DFT results

La4Si2O (I4/mmm) by PBEsol → density of states within about 0.2 eV of the Fermi energy 0.931 states/eV per atom
trigonal BaSi2 (P-3m1), -0.75% biaxial strain in the (11-20) plane by HSE06 → density of states within about 0.2 eV of the Fermi energy 0.218 states/eV per atom, mean Fermi velocity ⟨v_F⟩ 6.777 10⁵ m/s
rhombohedral Al2B3N3As2 (R3m), on the lattice of Al2B3N3P2 by LDA → density of states within about 0.2 eV of the Fermi energy 0.128 states/eV per atom
Ag2AuSn4 (R-3m), at 2.5 GPa by HSE06 → density of states within about 0.2 eV of the Fermi energy 0.369 states/eV per atom